Within r²SCAN-D4/SMD//B3LYP-D4, neutral aqueous hydrolysis of Si(OSiH₃)₃–OH (a cluster mimicking SiO₂) at the Si–O bond (neat H₂O, associative path, 3 added explicit H₂O) (remark: this method missed its lab check; in ωB97M-V/SMD it lies below a neighboring minimum, so is no barrier from that side) is found to have a Gibbs free energy of the first transition state (Si-O bond formation) relative to the separated reactants at 25 °C of 54.1 kJ/mol, a Gibbs free energy change from the isolated reactants to the second transition state (hydrogen transfer) at 25 °C of 65.9 kJ/mol, a Gibbs free energy of TS3 (H transfer) relative to the separated reactants at 25 °C of 63.4 kJ/mol and a Gibbs free energy change at 25 °C on going from the separated reactants to transition state 4 (breaking of the Si-O bond) of 49.1 kJ/mol. Within GGA-PBEsol, the open step along [11-2] on the (111) surface of Cu [Fm-3m] (unreconstructed, one layer high, from the vicinal (465) surface with terraces 12.6 Å wide, for the Cu atom with 11 neighbours within 3.03 Å) is found to have an outward displacement from the bulk position normal to the vicinal surface of 0.04 angstrom, a mean bond-length relaxation (d − d_bulk)/d_bulk of -0.1 % and a centre of the occupied d band (ε_d − E_F) of -2.81 eV. Within transition-state theory on r²SCAN+rVV10, one HF molecule in low-density amorphous SiO₂ (one amorphous cell, at its Si9O9 ring bottleneck, nearest atom 2.56 Å from the center in the gas-free matrix, minimum penetrant–matrix distance H–O 2.08 Å) (remark: not checked against measurements; the glass is a bond-switching model; may hold only below about 10^4 Pa; a lower path may be missing; uncertain by an order of magnitude or more; a real film may be far more permeable) is found to have a log10 of that cell's dilute-gas permeability in mol/(m s Pa) at 25 °C of -10.9. Mo replacing Hf in monoclinic hafnium oxide [P2₁/c] (charge -3, spin 1/2, about C1 symmetry, nucleus: O with 2 Hf at 1.95 to 1.99 Å and 1 Mo at 2.04 Å, 2.04 Å from the atom with the most spin) was studied in PBEsol on HSE06 geometries (remark: this charge is never the stable one), where its a_iso(¹⁷O) equals -0.95 MHz, its A_dip(¹⁷O) (A∥ = A_iso + 2A_dip) equals -9.42 MHz, its ¹⁷O NQCC equals -2.57 MHz and its net unpaired spin inside the atomic Voronoi polyhedron equals 0.065 electrons. Within r2SCAN meta-GGA, H_i in a-In-Ga-O (In:Ga = 3:1) (hydroxyl on Ga and In (O–metal distances 1.93 and 2.23 Å in that order), charge +1, closest O to H outside the hydroxyl at 2.12 Å) (remark: a learned potential made the glass; this method's wavenumbers just missed their lab check) is found to have a harmonic vibrational frequency of the O-H stretch of 3473 cm^-1, a bond length d(O-H) of 0.980 angstrom and a Bader atomic charge of H of 0.62 e. Within HSE06 hybrid DFT, Ge replacing Zr in monoclinic zirconia [P2₁/c] (total spin moment of 1 μB in the +1 charge state and 0 μB in the 0 charge state) (remark: the host also self-traps holes; from an extrapolated curve; such barriers missed their lab check, and real ones can be far lower) is found to have an E_b,p (classical, CC diagram, q = 0 before capture) of 0.05 eV and a Marcus-theory energy barrier to hole capture, initial charge 0 of 0.06 eV. Within CCSD(T)//ωB97X-D3(BJ), the gas-phase dissociation ZnMe → Zn + CH3 (remark: not checked against measurements) is found to have an energy required to break the bond at T = 0 K of 0.66 eV. Within scalar-relativistic MP2, an isolated neutral Sc–Zn atom pair (lowest electronic state found, classical scattering, repulsive part of the potential, vs. center-of-mass energy) (remark: not checked against measurements) is found to have a diffusion cross section at 100 eV of 3.45 Å², a diffusion cross section at 300 eV of 2.02 Å², a diffusion cross section at 1000 eV of 1.05 Å² and a diffusion cross section at 3000 eV of 0.533 Å². The reaction [C4H9S]* + Ta(NMe2)5 → NMe2* + [C4H9S]Ta(NMe2)4 (Ta(NMe2)5 = pentakis(dimethylamido)tantalum) at a full inhibitor layer of butanethiol (bound by BuSH → C4H9S* + ½ H2; 5.7 per nm²), less one molecule per cell, on bare Ru(0001) (1.57 nm² cell, gas at 10 Pa) was studied in transition-state theory on rev-vdW-DF2//r²SCAN+rVV10 (remark: not checked against measurements; a structure isn't fully relaxed; an inhibitor lifts off the surface, over an unknown barrier; from a constrained structure, not a true saddle; with estimated vibrations), where its log10(k/s⁻¹) from the adsorbed state at 250 °C equals -52.8. Within HSE06 on r²SCAN geometries, an O atom (neighbours Ga at 1.88 Å (which has 4 O), Ga at 1.92 Å (5 O), Zn at 2.21 Å (5 O), In at 2.31 Å (5 O); 2.72 Å from the defect) at an O vacancy holding two H (charge +1; as H2; the missing O was bonded to 2 In, 1 Ga and 1 Zn; nearest metals Zn at 2.3 Å, In at 2.3 Å, In at 2.5 Å, Ga at 2.5 Å and In at 3.3 Å) in amorphous InGaZnO_x (In/Ga/Zn molar ratio 1/2/1) (remark: a learned potential made the glass; this form is never the stable one in HSE06) is found to have an integrated s spin density within the atom's PAW sphere of 0.007 electrons and a l = 1 projected spin population in the atom's PAW augmentation sphere of 0.043 electrons. An In atom (bonded to 5 O; to 6 O without the defect; 3.88 Å from the defect) at interstitial H (charge -1; as H on metal; nearest metals Zn at 1.7 Å, Ga at 1.7 Å, Ga at 3.1 Å, In at 3.4 Å and In at 3.4 Å) in am-InGaZnO₄ was studied in LAK on r²SCAN geometries (remark: such values missed their lab check, which had only other elements; a learned potential made the glass; usually not the lowest form at this charge; includes a lasting rearrangement of the glass), where its ¹¹⁵In quadrupolar coupling constant C_Q equals -321 MHz. the gas-phase reaction Al(CH3CH(CH2)CH3)2I → Al(CH3CH(CH2)CH3)2 + I was studied in CCSD(T)//PBE0-D3(BJ) (remark: not checked against measurements), where its reaction enthalpy at 298 K equals 368.3 kJ/mol. the gas-phase dissociation SnMe2(vinyl)⁻ → SnMe(vinyl) + CH3⁻ was studied in ωB97M-V//ωB97X-D3(BJ) (remark: not checked against measurements), where its dissociation energy D_0 equals 3.24 eV. Within ωB97X-D3(BJ), gaseous CF3C≡CH⁺ (doublet, cation of: 3,3,3-trifluoropropyne) is found to have a bond distance d(C–H) of 1.082 angstrom, a shortest C–C bond length of 1.244 angstrom, a longest C–C bond distance of 1.534 angstrom, a C-F bond length (min.) of 1.311 angstrom and a r_max(C–F) of 1.322 angstrom. the gas-phase dissociative electron attachment e⁻ + W(vinyl)Cl5 → W(vinyl)Cl4 + Cl⁻ was studied in B2GP-PLYP-D3(BJ)//ωB97X-D3(BJ) (remark: not checked against measurements), where its 0 K thermochemical threshold energy equals -1.46 eV. The reaction Zr* + 4 F* → ZrF4(g) at the added Zr atom (originally bonded to 6 F) on β-ZrF4(100) with one added ZrF4 unit (1.54 nm² cell) was studied in RPBE//r²SCAN+rVV10 (remark: not checked against measurements), where its energy required for desorption of the etch product equals -0.21 eV. the gas-phase ion-pair formation e⁻ + HfCp2H2 → HfCp2H⁺ + H⁻ + e⁻ was studied in B2GP-PLYP-D3(BJ)//ωB97X-D3(BJ) (remark: not checked against measurements), where its 0 K thermochemical threshold energy equals 8.23 eV. gaseous Hf(SiMe3)(OMe)3 (name: trimethoxo(trimethylsilyl)hafnium) was studied in ωB97M-V//ωB97X-D3(BJ) (remark: not checked against measurements; the ion is at best metastable), where its VDE (anion) equals 0.65 eV. gaseous MoCl3I⁻ (quartet, anion of: trichloroiodomolybdenum) was studied in r²SCAN-D4//ωB97X-D3(BJ) (remark: the doublet is spin-contaminated, so the true gap may differ much), where its electronic energy of the doublet relative to the quartet equals 0.50 eV. The reaction Si2H6(g) → SiH3* + SiH3* (dissociative adsorption) at the two atoms of one dimer (bare Si and bare Si) on otherwise hydrogen-terminated silicon (001)-(2×1) with one carbon atom in the nearest equivalent top site not bonded to the reaction site (slab model with a 2.36 nm² lateral cell) was studied in transition-state theory on HSE06-D3(BJ)//r²SCAN+rVV10 with a ωB97M-V cluster correction (remark: r2SCAN+rVV10 missed its lab check on barriers), where its lg(k/s⁻¹), adsorbed state → TS, at 800 °C equals 10.3 and its lg(k/s⁻¹), adsorbed state → TS, at 1000 °C equals 10.6. An interstitial F atom in rhombohedral bismuth telluride was studied in r²SCAN+rVV10, where its net atomic charge of F from Bader analysis, defect charge state +1 equals -0.78 e and its net atomic charge of F from Bader analysis, defect charge state -1 equals -0.83 e. Within rev-vdW-DF2, a bilayer of WSSe (Se-W-S from the bottom) on WSe2 midway between AbA BcB and AbA CaC stacking (anion positions in capital letters, lowest plane first, strained to remove the lattice mismatch) (remark: not checked against measurements; sensitive to the choice of valence shells) is found to have an energy difference ΔE with respect to the AbA BcB stacking order of 15.24 meV per unit cell and an interlayer separation measured between the facing planes of atoms of 3.325 angstrom. Within LAK + Landauer transport, the hcp Ru(0001) / Si-terminated fluorite CoSi2(111) junction (stacking listed from the bottom, 16:9 coincidence supercell, up to 2.1% strain, close-packed rows aligned) (remark: the same calculation in r2SCAN missed its lab check on sharp joins of pure metals; an idealized interface) is found to have a resistance–area product (RA) of 1.55 fΩ m², a mean electron reflection probability for incidence from the lower Ru of 75.5 %, an average reflection probability of electrons arriving from the overlying CoSi₂ of 51.1 % and a Landauer conductance divided by cross-sectional area of 0.4084 ×10¹⁵ S/m². Within HSE06 hybrid DFT, Si_ad on free-standing ML 2H-WS₂ (remark: such sites, shapes and spins missed their lab check) is found to have a μ_spin, net, at charge +2 of 0.0 μB, a d_NN(Si–S), q = +2 of 2.33 angstrom, an out-of-plane height of Si above the monolayer's outer atomic plane in the +2 charge state of 1.38 angstrom, an atomic charge of Si by Bader partitioning, total charge +2 of 1.32 e, a μ_spin, net, at charge +1 of 1 μB and a d_NN(Si–S), q = +1 of 2.35 angstrom.